Calculations on the cleavage of the Ga–Sb bond by aqueous OH⁻ in the Ga(OH)2(H2O)-SbH2 cluster model of GaSb (explicit solvation by 3 extra waters, 1 molar etchant, hydrolytic mechanism) with ωB97M-V/SMD//B3LYP-D4 (remark: this method missed its lab check; the metal has fewer neighbors than in many solids, so may react far more easily than its film; the metal may hold too few waters; ωB97M-V's barriers on metals are below measured ones) yield a Gibbs energy of activation at 25 °C taken as the largest increase from the reactants or any preceding minimum of 76.0 kJ/mol and a log10 of the Eyring rate constant per bond (s⁻¹) at 25 °C and 1 M etchant of -0.5. Calculations on BaPd2As2 in P4/mmm (r2SCAN structure) with r2SCAN + Boltzmann transport with a constant mean free path (remark: not checked against measurements) yield an orbital MR (B ⊥ I, Bλ = 100 T nm, three-axis average) of 0.72 %, an orbital MR (B ⊥ I, Bλ = 1000 T nm, three-axis average) of 17 %, a longitudinal orbital MR ratio [ρ(B) − ρ(0)]/ρ(0) at Bℓ = 100 T nm, three-axis mean of 0.16 % and a longitudinal orbital MR ratio [ρ(B) − ρ(0)]/ρ(0) at Bℓ = 1000 T nm, three-axis mean of 3.1 %.